DFT results

a rearranged form of amorphous SiO2 with OH, after adsorbing 4.1 HF per nm², 1.45 nm² cell by r2SCAN+rVV10 (remark: a rebuilt layer, which a real surface needn't reach; from a provisional projection; one patch of a glass that a learned potential made) => average ICOHP of the intact Si–O back bonds before surface modification (lifted surface Si bonded to 1 added F) -9.05 eV, ICOHP_avg of retained Si–O back bonds following the modification step (lifted surface Si coordinated by 1 introduced F) -9.19 eV
α-Al2O3(0001) (initially bare) after replacement of 5.1 O/nm² with 2 Br per O, 1.37 nm^2 surface supercell by r2SCAN+rVV10 (remark: a rebuilt layer, which a real surface needn't reach; from a provisional projection) => average ICOHP of the intact Al–O back bonds before surface modification (lifted surface Al bonded to 3 added Br) -6.94 eV, ICOHP_avg of retained Al–O back bonds following the modification step (lifted surface Al coordinated by 3 introduced Br) -6.05 eV
otherwise bare In2O3(111) slab in the bixbyite structure carrying 10.1 adsorbed HBr per nm², 1.78 nm^2 surface supercell by r2SCAN+rVV10 (remark: a rebuilt layer, which a real surface needn't reach; from a provisional projection) => average ICOHP of the intact In–O back bonds before surface modification (lifted surface In bonded to 4 added Br) -3.93 eV, ICOHP_avg of retained In–O back bonds following the modification step (lifted surface In coordinated by 4 introduced Br) -2.69 eV
a rearranged form of amorphous InGaZnO4 with OH, after adsorbing 6.9 HF per nm², 1.16 nm² cell by r2SCAN+rVV10 (remark: a rebuilt layer, which a real surface needn't reach; from a provisional projection; one patch of a glass that a learned potential made) => initial mean ICOHP of intact Ga–O backbonds, surface Ga later bonded to 1 added F -6.19 eV, post-modification mean ICOHP of surviving back bonds to O at surface Ga bonded to 1 added F -5.93 eV
HBr/TiO2(110) (rutile, 2.6 molecules nm⁻² adsorbed on the clean surface), 1.15 nm^2 surface supercell by r2SCAN+rVV10 (remark: from a provisional projection; sensitive to the slab's thickness) => initial mean ICOHP of intact Ti–O backbonds, surface Ti later bonded to 1 added Br -4.71 eV, post-modification mean ICOHP of surviving back bonds to O at surface Ti bonded to 1 added Br -3.93 eV
HCl/SnO2(110) (rutile, 3.1 molecules nm⁻² adsorbed on the clean surface), 1.29 nm^2 surface supercell by r2SCAN+rVV10 (remark: from a provisional projection; sensitive to the slab's thickness) => initial mean ICOHP of intact Sn–O backbonds, surface Sn later bonded to 1 added Cl -5.00 eV, post-modification mean ICOHP of surviving back bonds to O at surface Sn bonded to 1 added Cl -4.45 eV
a-HfO2 (initially 6.7 OH/nm²) with 5.0 OH/nm² replaced by F, 1.20 nm^2 surface supercell by r2SCAN+rVV10 (remark: a rebuilt layer, which a real surface needn't reach; from a provisional projection; one patch of a glass that a learned potential made) => initial mean ICOHP of intact Hf–O backbonds, surface Hf later bonded to 1 added F -4.24 eV, post-modification mean ICOHP of surviving back bonds to O at surface Hf bonded to 1 added F -4.44 eV